Al in bcc Mo (at the Σ3 (110) twist GB), substitutional solute on the Mo site, 2.37 atoms nm⁻²; LAK + Landauer transport (remark: the same calculation in r2SCAN missed its lab check on pure metals' clean boundaries; the solute hardly binds there; the solute's site lies off the boundary plane; may not be converged); specific resistance added to the clean boundary's 0.217 fΩ m²; specific resistance 1.01 fΩ m²; mean electron reflection probability 52.9 %; Landauer conductance per area 0.5241 ×10¹⁵ S/m²
P-doped (11-22)[1-100] symmetric tilt grain boundary in hcp Ru, substitutional solute on the Ru site, 4.23 atoms nm⁻²; LAK + Landauer transport (remark: the same calculation in r2SCAN missed its lab check on pure metals' clean boundaries; may not be converged); specific resistance added to the clean boundary's 0.342 fΩ m²; specific resistance 0.735 fΩ m²; mean electron reflection probability 55.3 %; Landauer conductance per area 0.7523 ×10¹⁵ S/m²
Mo_Ni at the Σ5(310)[001] STGB in NiAl (CsCl structure), 1.29 solutes per nm² of boundary; r2SCAN + Landauer transport (remark: this method missed its lab check on pure metals' clean boundaries; may not be converged); specific resistance added to the clean boundary's 0.282 fΩ m²; specific resistance 0.857 fΩ m²; mean electron reflection probability 46.2 %; Landauer conductance per area 0.5387 ×10¹⁵ S/m²
titanium at the Σ13 (431) symmetric tilt boundary about the [-111] axis in fcc copper, substitutional solute on the Cu site, 3.07 atoms nm⁻²; PBEsol + Landauer transport (remark: the same calculation in r2SCAN missed its lab check on pure metals' clean boundaries; may not be converged); specific resistance added to the clean boundary's 0.356 fΩ m²; specific resistance 0.496 fΩ m²; mean electron reflection probability 36.5 %; Landauer conductance per area 0.7348 ×10¹⁵ S/m²